We ran rev-vdW-DF2 on Co(acac)3 adsorbed on Si-terminated CoSi2(111) precovered with 16.1 Si per nm² (1.49 nm² cell, acac: acetylacetonate) (remark: this method missed its lab check on clean surfaces) and found that its adsorption energy E_ads (negative = bound) is -1.67 eV.
We ran optB86b-vdW on a parallel bilayer of boron phosphide sliding from Ab Bc to Ab Ca stacking (sites lettered from the bottom, anions in capitals) (remark: not checked against measurements) and found that its energy per unit length of a shear soliton (FK model) is 0.766 eV/nm, its tensile DW energy (FK model) is 1.268 eV/nm and its tensile domain-wall width w from the Frenkel-Kontorova (FK) model is 8.08 nm.
We ran ωB97X-D3(BJ) on an intermediate of the gas-phase ligand exchange Ir(cod)Cp + AlCl3 → Ir(cod)Cl + AlCpCl2 (singlet, with both the old and the new bonds; cod: 1,5-cyclooctadiene) and found that its entropy with respect to the infinitely separated reactants (298 K, 1 bar) is -180.7 J/(mol K) and its sum of Hirshfeld atomic charges Σq over the fragment from reactant 1 is 0.20 e.
When an O atom (bonded to 3 Ga; 3.07 Å from the defect) at interstitial H (charge -1; as a hydroxyl; nearest metals Ga at 2.3 Å, Ga at 2.7 Å, Ga at 2.7 Å, Ga at 2.7 Å and In at 2.8 Å) in amorphous oxide of In and Ga in the atomic ratio 1:5 is calculated with r2SCAN meta-GGA (remark: such values missed their lab check; a learned potential made the glass; metals trap two of the electrons, and in HSE06 such forms are almost never as stable as charge +1; includes a lasting rearrangement of the glass), the ¹⁷O QCC (C_Q) is 5.35 MHz and the quadrupolar asymmetry is 0.81.
We ran r2SCAN meta-GGA on Ga(i) migration in Ta5N6 (P63/mcm) and found that its net atomic charge of Ga from Bader analysis, lowest-energy state is 1.67 e, its magnetic moment of Ga in the lowest-energy state is 0 μ_B, its relaxation volume in the lowest-energy state is 5.6 Å3 and its d_min(Ga-N) in the lowest-energy configuration is 2.09 Å.
We ran binary-encounter-Bethe (BEB) theory on Hartree-Fock orbitals with an ωB97M-V threshold on gaseous Rh(NH2)3 (name: triamidorhodium) (remark: not checked against measurements) and found that its total electron ionization cross section at 8 eV is 0.00890 Å², its total electron ionization cross section at 10 eV is 0.348 Å², its total electron ionization cross section at 12 eV is 1.02 Å², its total electron ionization cross section at 15 eV is 2.54 Å² and its total electron ionization cross section at 20 eV is 5.18 Å².
We ran LAK on r²SCAN geometries on an In atom (bonded to 5 O at 2.04 to 2.14 Å) in amorphous mixed oxide of indium, gallium and zinc in the atomic proportions 2:3:1 (pristine, quenched model 4) (remark: such values missed their lab check, which had only other elements; a learned potential made the glass) and found that its ¹¹⁵In NQCC (C_Q) is 177 MHz.
We ran HISS on an As vacancy (VAs) in cubic boron monoarsenide (overall spin moment 1 μB when the defect charge is 0, 0 μB when it is -1) (remark: the same atoms are lower as another defect; the spin is unsure; may be a broken-symmetry spin state; such values missed their lab check) and found that its vertical transition energy for radiative electron capture, initial charge state 0 is 0.91 eV, its vertical photoionization energy for electron emission from charge state -1 is 1.07 eV, its vertical transition energy for radiative hole capture, initial charge state -1 is 1.08 eV and its vertical photoionization energy for hole emission from charge state 0 is 1.24 eV.